{"compound": "La3Y2Sn3", "space_group": "No. 193", "method": "r2SCAN meta-GGA", "mean density of states in a window of roughly ±0.4 eV centred on E_F [states/eV per atom]": 0.856}
{"compound": "NbW6Mo5", "space_group": "No. 71", "method": "DFT (PBEsol)", "mean density of states in a window of roughly ±0.4 eV centred on E_F [states/eV per atom]": 0.493}
{"compound": "Fe2Pd2Ni3Pt3", "space_group": "No. 1", "method": "r²SCAN-L", "mean density of states in a window of roughly ±0.4 eV centred on E_F [states/eV per atom]": 0.878, "spin polarisation of the electronic states near the Fermi level [%]": -51.55, "maximum site-projected spin moment [Bohr magnetons]": 3.122}
{"compound": "Rh2CuSi", "space_group": "Fm-3m", "system": "Pd substituting for Rh, 1 in 16", "method": "r2SCAN meta-GGA", "mean density of states in a window of roughly ±0.4 eV centred on E_F [states/eV per atom]": 0.364}
{"compound": "ZrTa2Si2", "space_group": "P4/mbm", "system": "W substituting for Zr, 1 in 6", "method": "r2SCAN meta-GGA", "mean density of states in a window of roughly ±0.4 eV centred on E_F [states/eV per atom]": 0.391}
{"compound": "Heusler FeCo2Ge", "space_group": "Fm-3m", "system": "Zn substituting for Ge, 1 in 8", "method": "DFT (PBEsol)", "mean density of states in a window of roughly ±0.4 eV centred on E_F [states/eV per atom]": 0.962, "spin polarisation of the electronic states near the Fermi level [%]": -60.06, "total spin magnetic moment of the cell [Bohr magnetons]": 43.44, "maximum site-projected spin moment [Bohr magnetons]": 2.825}
{"compound": "La7YCo3", "space_group": "P3", "system": "neutral Co vacancy, 33-atom cell", "method": "HSE06 hybrid DFT", "mean density of states in a window of roughly ±0.4 eV centred on E_F [states/eV per atom]": 0.940}
{"compound": "LaGe5", "space_group": "No. 71", "system": "Al dopant on a Ge site (10-fold site), 1/20 substitution", "method": "DFT-LDA", "mean density of states in a window of roughly ±0.4 eV centred on E_F [states/eV per atom]": 0.408}
{"compound": "TiAl7", "space_group": "No. 10", "method": "SCAN+rVV10", "mean density of states in a window of roughly ±0.4 eV centred on E_F [states/eV per atom]": 0.450}
{"compound": "Ga12Al6O2N13As3", "space_group": "No. 143", "system": "large pair separation", "method": "r2SCAN meta-GGA", "mean density of states in a window of roughly ±0.4 eV centred on E_F [states/eV per atom]": 0.085}
{"compound": "GeBi2Se4", "space_group": "No. 166", "system": "with +0.8% equibiaxial strain parallel to (0001) in the ordered crystal's frame", "method": "r2SCAN meta-GGA", "mean density of states in a window of roughly ±0.4 eV centred on E_F [states/eV per atom]": 0.438}
{"compound": "BaLaTe2", "space_group": "No. 160", "method": "r2SCAN meta-GGA", "mean density of states in a window of roughly ±0.4 eV centred on E_F [states/eV per atom]": 0.571}
{"compound": "LiSr2Fe2N3", "space_group": "No. 15", "system": "neutral Fe antisite on the Sr site, 32-atom supercell", "method": "HSE06 hybrid DFT", "mean density of states in a window of roughly ±0.4 eV centred on E_F [states/eV per atom]": 0.011, "total spin magnetic moment of the cell [Bohr magnetons]": 4, "maximum site-projected spin moment [Bohr magnetons]": 3.148}
{"compound": "Cr3Si-type Ti3Pt", "system": "Ge dopant on a Ti site, 1/24 substitution", "method": "SOGGA", "mean density of states in a window of roughly ±0.4 eV centred on E_F [states/eV per atom]": 1.159}
{"compound": "Ti8Mn2CoRh5", "space_group": "No. 139", "method": "r2SCAN meta-GGA", "mean density of states in a window of roughly ±0.4 eV centred on E_F [states/eV per atom]": 0.706, "spin polarisation of the electronic states near the Fermi level [%]": 10.44, "maximum site-projected spin moment [Bohr magnetons]": 1.582}
{"compound": "Ti3W5", "space_group": "No. 12", "system": "neutral W antisite on the Ti site (next to 8 Ti and 6 W), 24-atom supercell", "method": "r2SCAN meta-GGA", "mean density of states in a window of roughly ±0.4 eV centred on E_F [states/eV per atom]": 0.866}
{"compound": "Hf6InN", "space_group": "R-3", "system": "P substituting for N, 1 in 4", "method": "r²SCAN+SOC", "mean density of states in a window of roughly ±0.4 eV centred on E_F [states/eV per atom]": 0.769}
{"compound": "Y3GaN", "space_group": "Pm-3m", "system": "neutral Ga vacancy, 40-atom cell", "method": "DFT (PBEsol)", "mean density of states in a window of roughly ±0.4 eV centred on E_F [states/eV per atom]": 0.575}
{"compound": "Lu4Rh7Ge6", "space_group": "Im-3m", "method": "MS1", "mean density of states in a window of roughly ±0.4 eV centred on E_F [states/eV per atom]": 0.392}
{"compound": "V2W", "space_group": "No. 227", "method": "optB88-vdW", "mean density of states in a window of roughly ±0.4 eV centred on E_F [states/eV per atom]": 0.707}
{"compound": "CaPt2O4", "space_group": "No. 131", "method": "r2SCAN meta-GGA", "mean density of states in a window of roughly ±0.4 eV centred on E_F [states/eV per atom]": 0.604}
{"compound": "TaSn3S7Se", "space_group": "No. 156", "system": "neutral S-site vacancy (site 5 of 7), 36-atom supercell", "method": "r²SCAN+D3(BJ)", "mean density of states in a window of roughly ±0.4 eV centred on E_F [states/eV per atom]": 0.151}
{"compound": "PdCuSn2", "space_group": "No. 164", "system": "neutral Sn antisite on the Pd site, 36-atom supercell", "method": "DFT (PBEsol)", "mean density of states in a window of roughly ±0.4 eV centred on E_F [states/eV per atom]": 0.340}
{"compound": "Ga2AlN2P", "space_group": "P63mc", "system": "neutral N vacancy (next to 1 Al and 3 Ga), 36-atom cell", "method": "HSE06 hybrid DFT", "mean density of states in a window of roughly ±0.4 eV centred on E_F [states/eV per atom]": 0.096}
{"compound": "Pd2Ag5", "space_group": "No. 12", "system": "neutral Pd antisite on the Ag site (site 1 of 3), 28-atom supercell", "method": "DFT (PBEsol)", "mean density of states in a window of roughly ±0.4 eV centred on E_F [states/eV per atom]": 0.298}
{"compound": "Ti6GaSn2", "space_group": "P31m", "system": "neutral Ga-on-Sn antisite, 27-atom cell", "method": "DFT (PBEsol)", "mean density of states in a window of roughly ±0.4 eV centred on E_F [states/eV per atom]": 1.015}
{"compound": "Ag2Cu3Al5", "space_group": "No. 8", "system": "Pt dopant on an Ag site (12-fold site), Pt doping level: 25%", "method": "DFT (PBEsol)", "mean density of states in a window of roughly ±0.4 eV centred on E_F [states/eV per atom]": 0.239}
{"compound": "CaCu11Si", "space_group": "P-1", "system": "neutral Si-on-Cu antisite (next to 8 Cu and 2 Si), 26-atom cell", "method": "DFT (PBEsol)", "mean density of states in a window of roughly ±0.4 eV centred on E_F [states/eV per atom]": 0.331}
{"compound": "MnP-type WP", "space_group": "Pnma", "system": "B substituting for P, 1 in 16", "method": "r2SCAN meta-GGA", "mean density of states in a window of roughly ±0.4 eV centred on E_F [states/eV per atom]": 0.409}
{"compound": "Ti3Co2Pd2As4", "space_group": "No. 6", "system": "Ir dopant on a Pd site (10-fold site), 1/6 substitution", "method": "r2SCAN meta-GGA", "mean density of states in a window of roughly ±0.4 eV centred on E_F [states/eV per atom]": 0.646}
{"compound": "Hf3Ti2Se10", "space_group": "P-3m1", "system": "Cl substituting for Se (site 3 of 5), 1 in 30", "method": "rVV10", "mean density of states in a window of roughly ±0.4 eV centred on E_F [states/eV per atom]": 0.323}
{"compound": "B2 CoAl", "method": "v2-sregTM", "mean density of states in a window of roughly ±0.4 eV centred on E_F [states/eV per atom]": 0.480}